Computed values

[r2SCAN with HSE06 band edges] YAG (yttrium aluminum garnet) (space group Ia-3d, no. 230), Cr_{i} (remark: a lower state may be missing; a further charge may be stable; a charge may not be stable; the carriers may be the host's own): highest stable charge = 5 e
[DD-RSH-CAM] α-tellurium dioxide (space group P4_12_12, no. 92), Ag_{i} (remark: a lower state may be missing; a charge may not be stable; the carriers may be the host's own; this method missed its lab check): highest stable charge = 3 e
[hybrid DFT (HSE06)] Aurivillius-phase SrBi2Ta2O9 (space group Cmc21), In on Bi's site (remark: a further charge may be stable): highest stable charge = 0.00 e
[DD-RSH-CAM] ordered Mg0.25Zn0.75Se (space group P-43m, no. 215), Li_{Mg}, alloy with ordered site occupancies (remark: a lower state may be missing; a further charge may be stable; this method missed its lab check): highest stable charge = 1 e, lowest stable charge = -1 e